[r2SCAN meta-GGA] Cr3Gd2O12 (Pba2, No. 32): average volume per atom = 15.6 Å^3/atom
[r2SCAN+rVV10] Ba7Bi2KSbTe3 (P2_1/m, No. 11): average volume per atom = 44.4 Å^3/atom